Simulation summary

OH-covered wurtzite CoO(0001) (5.7 bridging OH/nm²) as a model for the native oxide on Co, full inhibitor layer of ethanol (bound by EtOH + OH* → C2H5O* + H2O), 1.40 nm² cell, 5.7 molecules per nm²; r2SCAN+rVV10; highest occupied level of the slab (relative to vacuum): -3.50 eV; lowest unoccupied level of the slab (relative to vacuum): -2.53 eV
monoclinic HfO2(-111) hydroxylated to 2.3 OH/nm² at terminal sites and 2.3 OH/nm² at bridging sites, inhibitor layer of aniline (bound by aniline + OH* → C6H6N* + H2O), 1.31 nm² cell, 0.8 molecules per nm²; r2SCAN+rVV10; highest occupied level of the slab (relative to vacuum): -5.44 eV; lowest unoccupied level of the slab (relative to vacuum): -1.98 eV